Simulation summary

Within HSE06-D3(BJ)//r²SCAN+rVV10, the reaction [C2H3O2]* + CoCp2 → C5H5* + [C2H3O2]Co(C5H5) (CoCp2 = bis(cyclopentadienyl)cobalt) at a full inhibitor layer of acetic acid (bound by AcOH + OH* → C2H3O2* + H2O; 0.7 per nm²) on methylated a-SiO₂ representing SiOCH, with surface densities of 2.8 nm⁻² for Si-CH₃ and 1.4 nm⁻² for OH (lateral cell area: 1.45 nm²) (remark: not checked against measurements; a higher saddle may lie on the way; from a constrained structure, not a true saddle; its electronic state is in doubt; one patch of a glass that a learned potential made; the slab may have a lower form) is found to have a saddle-point energy relative to the isolated reactants of 1.63 eV and a surface reaction barrier starting from the adsorbed state of 2.26 eV.
Within rev-vdW-DF2//r²SCAN+rVV10, the reaction RuCp2 → C10H9Ru* + H* (by C-H scission; RuCp2 = bis(cyclopentadienyl)ruthenium) at a full inhibitor layer of aniline (bound by aniline → C6H6N* + ½ H2; 1.9 per nm²) on bare Ru(0001) (1.57 nm² cell) (remark: not checked against measurements) is found to have a saddle-point energy relative to the isolated reactants of -0.23 eV, a surface reaction barrier starting from the adsorbed state of 0.53 eV, a change in transition-state energy on inhibition, inhibited minus uninhibited, most favourable site on each surface of 1.49 eV and a ΔE_rxn (separated reactants → adsorbed products) of -0.97 eV.
Within r²SCAN+rVV10, the reaction N-H* + MoCl5 → N-MoCl4* + HCl at a full inhibitor layer of hexafluoroacetylacetone (enol) (bound by Hhfac + NH2* → C5HO2F6* + NH3; 1.7 per nm²), less one molecule per cell, on amorphous Si₃N₄ with 4.3 NH₂ and 4.3 NH per 100 Å² of surface (lateral cell area: 1.16 nm²) (remark: not checked against measurements; its edge-sharing tetrahedra may be unusually reactive; one patch of a glass that a learned potential made; the slab has a lower form) is found to have a saddle-point energy relative to the isolated reactants of -0.10 eV, a surface reaction barrier starting from the adsorbed state of 1.15 eV, a change in transition-state energy on inhibition, inhibited minus uninhibited, most favourable site on each surface of 0.89 eV, a ΔE_rxn (separated reactants → adsorbed products) of -0.61 eV and a reaction energy from the separated reactants to the separated products of -0.36 eV.
Within optB88-vdW//r²SCAN+rVV10, the reaction Hf(OtBu)4 → Hf(OtBu)3* + OtBu* (Hf(OtBu)4 = tetrakis(tert-butoxo)hafnium) at a full inhibitor layer of butanethiol (bound by BuSH → C4H9* + S* + ½ H2; 2.7 per nm²) on bare W(110) surface (lateral cell area: 1.48 nm²) (remark: not checked against measurements; the inhibitors move aside, over an unknown barrier) is found to have a saddle-point energy relative to the isolated reactants of 2.16 eV, a surface reaction barrier starting from the adsorbed state of 3.45 eV, a change in transition-state energy on inhibition, inhibited minus uninhibited, most favourable site on each surface of 4.58 eV and a ΔE_rxn (separated reactants → adsorbed products) of 0.84 eV.
The reaction [C4H10O3Si]H* + MoO2Cl2 → [C4H10O3Si]MoO2Cl* + HCl at a full inhibitor layer of butyltrihydroxysilane (bound by Si(nBu)(OH)3 + OH* → SiC4H11O3* + H2O; 3.6 per nm²) on amorphous Al2O3 with 7.2 OH per nm² (1.11 nm² cell) was studied in r²SCAN+rVV10 (remark: not checked against measurements; an unconfirmed saddle; one patch of a glass that a learned potential made; the slab has a lower form), where its saddle-point energy relative to the isolated reactants equals -0.01 eV and its surface reaction barrier starting from the adsorbed state equals 0.83 eV.